{"formula": "regular Si-N bond near the interface of nitrided SiO2 on 4H-SiC(11-20)", "case": "0.8 Å into the 4H-SiC from interface 1, total charge 0, reaction: among the atoms of Si-N + HF, a step that breaks F-H and forms Si-F and N-H", "xc": "r²SCAN + transition-state theory with a kT/h prefactor", "remark": "one path at one site in one model; a more direct path may be much lower; not checked against measurements", "log10(k_forward [s⁻¹]), ZPE included, at 125 °C": -5.4, "log10(k_forward [s⁻¹]), ZPE included, at 400 °C": 2.3, "log10 of the ZPE-corrected reverse rate constant in s⁻¹ at 125 °C": 0.8, "log10 of the ZPE-corrected reverse rate constant in s⁻¹ at 400 °C": 6.0}
{"formula": "a regular Zn-O bond near the interface of amorphous HfO2 on amorphous InGaZn4O7", "case": "1.9 Å into the amorphous InGaZn4O7 from interface 2, total charge 0, reaction: among the atoms of Zn-O + HF, a step that breaks Zn-O, Zn-F, O-Hf, Hf-O and O-H and forms Zn-F, O-Hf, O-H and Hf-O", "xc": "HSE06 + transition-state theory with a kT/h prefactor", "remark": "one path at one site in one model; a more direct path may be much lower; may include a change elsewhere in the stack; not checked against measurements", "log10(k_forward [s⁻¹]), ZPE included, at 125 °C": -2.2, "log10(k_forward [s⁻¹]), ZPE included, at 400 °C": 4.2, "log10 of the ZPE-corrected reverse rate constant in s⁻¹ at 125 °C": 2.7, "log10 of the ZPE-corrected reverse rate constant in s⁻¹ at 400 °C": 7.1}
{"formula": "regular Si-N bond near the interface of nitrided SiO2 on Si(001)", "case": "1.5 Å into the amorphous SiO2 from interface 1, total charge 0, reaction: Si-N + HF → Si-F + H-N", "xc": "HSE06 + transition-state theory with a kT/h prefactor", "remark": "one path at one site in one model; may include a change elsewhere in the stack; more than one step, with one saddle converged; not checked against measurements", "log10(k_forward [s⁻¹]), ZPE included, at 125 °C": 4.1, "log10(k_forward [s⁻¹]), ZPE included, at 400 °C": 7.9, "log10 of the ZPE-corrected reverse rate constant in s⁻¹ at 125 °C": -3.9, "log10 of the ZPE-corrected reverse rate constant in s⁻¹ at 400 °C": 3.2}
{"formula": "a Si dangling bond (backed by two Si and one O) near the interface of HfO2/SiO2 on Si(001)", "case": "0.6 Å into the Si from interface 1, the upper (001) face of Si against SiO2, total charge 0, reaction: Si• + HCl → Si-Cl + H", "xc": "r²SCAN + transition-state theory with a kT/h prefactor", "remark": "one path at one site in one model; the released atom ends up bonded, not free; not checked against measurements", "log10(k_forward [s⁻¹]), ZPE included, at 125 °C": 9.2, "log10(k_forward [s⁻¹]), ZPE included, at 400 °C": 11.0}
{"formula": "a regular Si-O bond near the interface of HfO2/SiO2 on Si0.75Ge0.25(001) strained to Si", "case": "0.5 Å into the amorphous SiO2 from interface 1, the upper (001) face of Si0.75Ge0.25 against SiO2, total charge 0, reaction: Si-O + NH3 → Si-NH2 + H-O", "xc": "RPBE + transition-state theory with a kT/h prefactor", "remark": "one path at one site in one model; not checked against measurements", "log10(k_forward [s⁻¹]), ZPE included, at 125 °C": -27.7, "log10(k_forward [s⁻¹]), ZPE included, at 400 °C": -10.9}
{"formula": "a regular B-N bond near the interface of h-BN on monolayer WSe2", "case": "1.9 Å into the h-BN from interface 1, total charge 0, reaction: among the atoms of B-N + H2, a step that breaks H-H and forms B-H and N-H", "xc": "HISS + transition-state theory with a kT/h prefactor", "remark": "one path at one site in one model; a more direct path may be much lower; may include a change elsewhere in the stack; not checked against measurements", "log10(k_forward [s⁻¹]), ZPE included, at 125 °C": -10.8, "log10(k_forward [s⁻¹]), ZPE included, at 400 °C": -0.9, "log10 of the ZPE-corrected reverse rate constant in s⁻¹ at 125 °C": 7.8, "log10 of the ZPE-corrected reverse rate constant in s⁻¹ at 400 °C": 10.1}
{"formula": "N dangling bond (backed by two Si) near the interface of Si3N4 on the polar faces of GaN", "case": "3.3 Å into the amorphous Si3N4 from interface 2, the N face, (000-1), of GaN against Si3N4, total charge 0, reaction: N-H → bare N + H on a nearby anion", "xc": "RPBE + transition-state theory with a kT/h prefactor", "remark": "one path at one site in one model; the reactants have a lower arrangement; not checked against measurements", "log10(k_forward [s⁻¹]), ZPE included, at 125 °C": -6.1, "log10(k_forward [s⁻¹]), ZPE included, at 400 °C": 1.9}
{"formula": "unsaturated bond on a Ge atom bonded to three other Ge atoms, close to the interface of GeO2 on Ge(001)", "case": "0.9 Å into the Ge from interface 1, total charge 0, reaction: Ge-H + H′2 → Ge-H′ + HH′", "xc": "r²SCAN + transition-state theory with a kT/h prefactor", "remark": "one path at one site in one model; not checked against measurements", "log10(k_forward [s⁻¹]), ZPE included, at 125 °C": -22.5, "log10(k_forward [s⁻¹]), ZPE included, at 400 °C": -7.8, "log10 of the ZPE-corrected reverse rate constant in s⁻¹ at 125 °C": -23.2, "log10 of the ZPE-corrected reverse rate constant in s⁻¹ at 400 °C": -8.2}
{"formula": "an O vacancy near the interface of amorphous HfO2 on amorphous In2O3", "case": "2.4 Å into the amorphous In2O3 from interface 1, total charge +1, reaction: H in the O vacancy → the vacancy + H on a nearby anion", "xc": "HSE06 + transition-state theory with a kT/h prefactor", "remark": "one path at one site in one model; an end point may not be fully relaxed; may include a change elsewhere in the stack; not checked against measurements", "log10(k_forward [s⁻¹]), ZPE included, at 125 °C": -3.9, "log10(k_forward [s⁻¹]), ZPE included, at 400 °C": 3.2}
{"formula": "oxygen vacancy near the a-Al2O3/a-SiO2 interface", "case": "1.2 Å into the amorphous Al2O3 from interface 1, total charge +1, reaction: H in the O vacancy → the vacancy + H on a nearby anion", "xc": "r²SCAN + transition-state theory with a kT/h prefactor", "remark": "one path at one site in one model; an end point may not be fully relaxed; may include a change elsewhere in the stack; not checked against measurements", "log10(k_forward [s⁻¹]), ZPE included, at 125 °C": -17.4, "log10(k_forward [s⁻¹]), ZPE included, at 400 °C": -4.8, "log10 of the ZPE-corrected reverse rate constant in s⁻¹ at 125 °C": 5.0, "log10 of the ZPE-corrected reverse rate constant in s⁻¹ at 400 °C": 8.5}
{"formula": "near-interface N-Si2 dangling bond in the Si3N4/Si(001) system", "case": "0.1 Å into the Si from interface 2, total charge 0, reaction: N-H → bare N + H in a nearby bond", "xc": "HSE06 + transition-state theory with a kT/h prefactor", "remark": "one path at one site in one model; not checked against measurements", "log10(k_forward [s⁻¹]), ZPE included, at 125 °C": -19.2, "log10(k_forward [s⁻¹]), ZPE included, at 400 °C": -5.9, "log10 of the ZPE-corrected reverse rate constant in s⁻¹ at 125 °C": 1.6, "log10 of the ZPE-corrected reverse rate constant in s⁻¹ at 400 °C": 6.5}
{"formula": "a regular O atom near the interface of amorphous HfO2 on amorphous InGaZnO4", "case": "6.5 Å into the amorphous InGaZnO4 from interface 2, total charge +1, reaction: O-H → H on another O, sought towards the channel's middle", "xc": "HISS + transition-state theory with a kT/h prefactor", "remark": "one path at one site in one model; not checked against measurements", "log10(k_forward [s⁻¹]), ZPE included, at 125 °C": 9.5, "log10(k_forward [s⁻¹]), ZPE included, at 400 °C": 11.1, "log10 of the ZPE-corrected reverse rate constant in s⁻¹ at 125 °C": 3.1, "log10 of the ZPE-corrected reverse rate constant in s⁻¹ at 400 °C": 7.3}
{"formula": "near-interface N-Si2 dangling bond in the Si2N2O/Si(001) system", "case": "4.6 Å into the amorphous Si2N2O from interface 1, total charge 0, reaction: N-H + H′2 → N-H′ + HH′", "xc": "r²SCAN+rVV10 + transition-state theory with a kT/h prefactor", "remark": "one path at one site in one model; more than one step, with one saddle converged; not checked against measurements", "log10(k_forward [s⁻¹]), ZPE included, at 125 °C": -5.9, "log10(k_forward [s⁻¹]), ZPE included, at 400 °C": 2.0, "log10 of the ZPE-corrected reverse rate constant in s⁻¹ at 125 °C": -5.9, "log10 of the ZPE-corrected reverse rate constant in s⁻¹ at 400 °C": 2.0}
{"formula": "SiO2 on Si0.75Ge0.25(001) coherently strained to Si", "case": "Si dangling bond (backed by two Si and one Ge, a centre of the Pb family) near the interface, 0.9 Å into the Si0.75Ge0.25 from interface 1, total charge 0, reaction: Si-H → bare Si + H in a nearby bond", "xc": "HSE06 + transition-state theory with a kT/h prefactor", "remark": "one path at one site in one model; more than one step, with one saddle converged; this method missed its lab check", "log10(k_forward [s⁻¹]), ZPE included, at 125 °C": -18.8, "log10(k_forward [s⁻¹]), ZPE included, at 400 °C": -5.6}
{"formula": "near-interface Ge dangling bond (back bonds: 2 Ge, 1 O) in HfO2 on Ge(001)", "case": "0.4 Å into the Ge from interface 2, the lower (001) face of Ge against HfO2, total charge +1, reaction: Ge-H + H in a bond of the channel → bare Ge + H2", "xc": "r²SCAN + transition-state theory with a kT/h prefactor", "remark": "one path at one site in one model; an end point may not be fully relaxed; may include a change elsewhere in the stack; more than one step, with one saddle converged; not checked against measurements", "log10(k_forward [s⁻¹]), ZPE included, at 125 °C": 5.4, "log10(k_forward [s⁻¹]), ZPE included, at 400 °C": 8.7}
{"formula": "oxygen vacancy near the a-SiO2/a-InGaZnO4 interface", "case": "3.3 Å into the amorphous InGaZnO4 from interface 1, total charge +1, reaction: H in the O vacancy → the vacancy + H on a nearby anion", "xc": "HSE06 + transition-state theory with a kT/h prefactor", "remark": "one path at one site in one model; the reactants have a lower arrangement; not checked against measurements", "log10(k_forward [s⁻¹]), ZPE included, at 125 °C": -2.1, "log10(k_forward [s⁻¹]), ZPE included, at 400 °C": 4.2}
{"formula": "a regular O atom near the interface of amorphous HfO2 on amorphous In3GaZn2O8", "case": "5.5 Å into the amorphous HfO2 from interface 1, total charge +1, reaction: O-H → H on another O, sought towards the channel's middle", "xc": "HISS + transition-state theory with a kT/h prefactor", "remark": "one path at one site in one model; not checked against measurements", "log10(k_forward [s⁻¹]), ZPE included, at 125 °C": 9.9, "log10(k_forward [s⁻¹]), ZPE included, at 400 °C": 11.3}
{"formula": "Si dangling bond with one Ge, one O and one Si neighbour near the interface of HfO2/SiO2 on (001)-oriented Si0.5Ge0.5 strained to Si", "case": "0.7 Å into the Si0.5Ge0.5 from interface 1, the upper (001) face of Si0.5Ge0.5 against SiO2, total charge 0, reaction: Si• + H2O → Si-OH + H", "xc": "HSE06 + transition-state theory with a kT/h prefactor", "remark": "one path at one site in one model; the molecule starts bonded to another atom; the released atom ends up bonded, not free; not checked against measurements", "log10(k_forward [s⁻¹]), ZPE included, at 125 °C": -12.9, "log10(k_forward [s⁻¹]), ZPE included, at 400 °C": -2.1}
{"formula": "Si4O5N2/Si(001)", "case": "Si dangling bond (backed by three Si, a centre of the Pb family) near the interface, 0.9 Å into the Si from interface 1, total charge 0, reaction: Si-H → bare Si + H in a nearby bond", "xc": "RPBE + transition-state theory with a kT/h prefactor", "remark": "one path at one site in one model; the same calculation in HSE06 missed its lab check", "log10(k_forward [s⁻¹]), ZPE included, at 125 °C": -15.8, "log10(k_forward [s⁻¹]), ZPE included, at 400 °C": -3.8, "log10 of the ZPE-corrected reverse rate constant in s⁻¹ at 125 °C": 7.6, "log10 of the ZPE-corrected reverse rate constant in s⁻¹ at 400 °C": 10.0}
{"formula": "regular O atom near the interface of amorphous SiO2 on β-Ga2O3(-201)", "case": "1.2 Å into the β-Ga2O3 from interface 2, total charge +1, reaction: O-H → H on another O, sought towards the channel's middle", "xc": "HSE06 + transition-state theory with a kT/h prefactor", "remark": "one path at one site in one model; not checked against measurements", "log10(k_forward [s⁻¹]), ZPE included, at 125 °C": 3.6, "log10(k_forward [s⁻¹]), ZPE included, at 400 °C": 7.6, "log10 of the ZPE-corrected reverse rate constant in s⁻¹ at 125 °C": 0.2, "log10 of the ZPE-corrected reverse rate constant in s⁻¹ at 400 °C": 5.6}
{"formula": "O vacancy near the interface of a-Al2O3 on In2O3(001) in the bixbyite (Ia-3) structure", "case": "5.2 Å into the amorphous Al2O3 from interface 1, total charge 0, reaction: the O vacancy + H2 → 2 H on its cations", "xc": "HSE06 + transition-state theory with a kT/h prefactor", "remark": "one path at one site in one model; not checked against measurements", "log10(k_forward [s⁻¹]), ZPE included, at 125 °C": 3.1, "log10(k_forward [s⁻¹]), ZPE included, at 400 °C": 7.3, "log10 of the ZPE-corrected reverse rate constant in s⁻¹ at 125 °C": -15.1, "log10 of the ZPE-corrected reverse rate constant in s⁻¹ at 400 °C": -3.5}
{"formula": "a regular Al-O bond near the interface of amorphous Al2O3 on amorphous InGaZn4O7", "case": "1.3 Å into the amorphous Al2O3 from interface 2, total charge 0, reaction: Al-O + H2 → Al-H + H-O", "xc": "r²SCAN + transition-state theory with a kT/h prefactor", "remark": "one path at one site in one model; more than one step, with one saddle converged; not checked against measurements", "log10(k_forward [s⁻¹]), ZPE included, at 125 °C": -20.3, "log10(k_forward [s⁻¹]), ZPE included, at 400 °C": -6.5, "log10 of the ZPE-corrected reverse rate constant in s⁻¹ at 125 °C": 6.9, "log10 of the ZPE-corrected reverse rate constant in s⁻¹ at 400 °C": 9.6}
{"formula": "oxygen vacancy near the a-Al2O3/a-InGa3Zn2O8 interface", "case": "0.7 Å into the amorphous Al2O3 from interface 1, total charge +2, reaction: H in the O vacancy + H on a nearby anion → the vacancy + H2", "xc": "HISS + transition-state theory with a kT/h prefactor", "remark": "one path at one site in one model; not checked against measurements", "log10(k_forward [s⁻¹]), ZPE included, at 125 °C": 3.0, "log10(k_forward [s⁻¹]), ZPE included, at 400 °C": 7.3, "log10 of the ZPE-corrected reverse rate constant in s⁻¹ at 125 °C": 4.3, "log10 of the ZPE-corrected reverse rate constant in s⁻¹ at 400 °C": 8.0}
{"formula": "unsaturated bond on a Ge atom bonded to three other Ge atoms, close to the interface of SiO2 on Ge(001)", "case": "0.7 Å into the Ge from interface 1, total charge 0, reaction: Ge• + H2 → Ge-H + H", "xc": "HSE06 + transition-state theory with a kT/h prefactor", "remark": "one path at one site in one model; not checked against measurements", "log10(k_forward [s⁻¹]), ZPE included, at 125 °C": -5.2, "log10(k_forward [s⁻¹]), ZPE included, at 400 °C": 2.5}
{"formula": "unsaturated bond on a Si atom bonded to three other Si atoms, close to the interface of HfO2 on Si(001)", "case": "0.6 Å into the Si from interface 1, the upper (001) face of Si against HfO2, total charge 0, reaction: Si• + H2O → Si-OH + H", "xc": "HISS + transition-state theory with a kT/h prefactor", "remark": "one path at one site in one model; the released atom ends up bonded, not free; an end point may not be fully relaxed; more than one step, with one saddle converged; not checked against measurements", "log10(k_forward [s⁻¹]), ZPE included, at 125 °C": -4.9, "log10(k_forward [s⁻¹]), ZPE included, at 400 °C": 2.6, "log10 of the ZPE-corrected reverse rate constant in s⁻¹ at 125 °C": -1.3, "log10 of the ZPE-corrected reverse rate constant in s⁻¹ at 400 °C": 4.7}
{"formula": "oxygen vacancy near the a-ZrO2/a-SiO2 interface", "case": "0.3 Å into the amorphous ZrO2 from interface 1, total charge +2, reaction: H in the O vacancy + H on a nearby anion → the vacancy + H2", "xc": "HSE06 + transition-state theory with a kT/h prefactor", "remark": "one path at one site in one model; the reactants have a lower arrangement; not checked against measurements", "log10(k_forward [s⁻¹]), ZPE included, at 125 °C": -6.9, "log10(k_forward [s⁻¹]), ZPE included, at 400 °C": 1.5}
{"formula": "missing O atom near the interface of an Al2O3 film on GaN(0001)", "case": "2.7 Å into the amorphous Al2O3 from interface 1, the Ga face, (0001), of GaN against Al2O3, total charge +1, reaction: H in the O vacancy → the vacancy + H on a nearby anion", "xc": "HISS + transition-state theory with a kT/h prefactor", "remark": "one path at one site in one model; not checked against measurements", "log10(k_forward [s⁻¹]), ZPE included, at 125 °C": -15.5, "log10(k_forward [s⁻¹]), ZPE included, at 400 °C": -3.7, "log10 of the ZPE-corrected reverse rate constant in s⁻¹ at 125 °C": 5.0, "log10 of the ZPE-corrected reverse rate constant in s⁻¹ at 400 °C": 8.5}
{"formula": "a Ga dangling bond (backed by three N) near the interface of Si3N4 on the polar faces of Al0.25Ga0.75N", "case": "0.6 Å into the Al0.25Ga0.75N from interface 1, the metal face, (0001), of Al0.25Ga0.75N against Si3N4, total charge 0, reaction: among the atoms of Ga• + HF, a step that breaks Al-H and N-H and forms H-H", "xc": "HISS + transition-state theory with a kT/h prefactor", "remark": "one path at one site in one model; a more direct path may be much lower; a carrier stays in the bands, so the reacting atoms have another charge; not checked against measurements", "log10(k_forward [s⁻¹]), ZPE included, at 125 °C": 0.8, "log10(k_forward [s⁻¹]), ZPE included, at 400 °C": 6.0}
{"formula": "oxygen vacancy near the a-HfO2/a-Al2O3 interface", "case": "0.1 Å into the amorphous Al2O3 from interface 1, total charge 0, reaction: the O vacancy + H2 → 2 H on its cations", "xc": "r²SCAN + transition-state theory with a kT/h prefactor", "remark": "one path at one site in one model; more than one step, with one saddle converged; a lower spin state wasn't relaxed; not checked against measurements", "log10(k_forward [s⁻¹]), ZPE included, at 125 °C": 1.2, "log10(k_forward [s⁻¹]), ZPE included, at 400 °C": 6.2, "log10 of the ZPE-corrected reverse rate constant in s⁻¹ at 125 °C": -13.5, "log10 of the ZPE-corrected reverse rate constant in s⁻¹ at 400 °C": -2.5}
{"formula": "oxygen vacancy near the a-HfO2/a-SiO2 interface", "case": "0.3 Å into the amorphous HfO2 from interface 1, total charge +2, reaction: H in the O vacancy + H on a nearby anion → the vacancy + H2", "xc": "HSE06 + transition-state theory with a kT/h prefactor", "remark": "one path at one site in one model; may include a change elsewhere in the stack; not checked against measurements", "log10(k_forward [s⁻¹]), ZPE included, at 125 °C": -11.4, "log10(k_forward [s⁻¹]), ZPE included, at 400 °C": -1.2, "log10 of the ZPE-corrected reverse rate constant in s⁻¹ at 125 °C": -8.3, "log10 of the ZPE-corrected reverse rate constant in s⁻¹ at 400 °C": 0.6}
{"formula": "an N vacancy near the interface of SiO2 on the polar faces of Al0.25Ga0.75N", "case": "1.3 Å into the Al0.25Ga0.75N from interface 1, the metal face, (0001), of Al0.25Ga0.75N against SiO2, total charge +2, reaction: H in the N vacancy → the vacancy + H on a nearby anion", "xc": "HISS + transition-state theory with a kT/h prefactor", "remark": "one path at one site in one model; may include a change elsewhere in the stack; not checked against measurements", "log10(k_forward [s⁻¹]), ZPE included, at 125 °C": -7.4, "log10(k_forward [s⁻¹]), ZPE included, at 400 °C": 1.1, "log10 of the ZPE-corrected reverse rate constant in s⁻¹ at 125 °C": -15.4, "log10 of the ZPE-corrected reverse rate constant in s⁻¹ at 400 °C": -3.6}
{"formula": "an O vacancy near the interface of amorphous Al2O3 on amorphous InGaZnO4", "case": "0.4 Å into the amorphous Al2O3 from interface 2, total charge +2, reaction: H in the O vacancy + H on a nearby anion → the vacancy + H2", "xc": "HSE06 + transition-state theory with a kT/h prefactor", "remark": "one path at one site in one model; not checked against measurements", "log10(k_forward [s⁻¹]), ZPE included, at 125 °C": -6.0, "log10(k_forward [s⁻¹]), ZPE included, at 400 °C": 2.0}